Simulation summary

Formula, Space group, Case, Functional, Conduction band minimum below the vacuum level [eV], experimental value
monoclinic YHOS(010) slab, P21/m, slab thickness = 9.7 Å, SCAN+rVV10, 1.93, -
Cs2Y2S3Te, P3m1, "(11-20) surface, 8.3 Å film", DFT-HSE06, 1.45, -
tetragonal GaP(001) slab, P42/mnm, slab thickness = 5.8 Å, HSE12, 4.37, GaP (F-43m): electron affinity = 4 eV (300 K)
tetragonal ordered Ga0.2Al0.8N(100) slab, I-4, slab thickness = 10.4 Å, HSEsol, 4.69, -